Simulation summary

## cubic BaCaSn₂O₆ (Fm3̄m)
DFT (PBEsol) results
remark: doubtful: the cell and its end members may not have kept one structure
BaSnO₃–CaSnO₃ mixing energy (Pm3̄m endmembers as reference): 8.016 meV/atom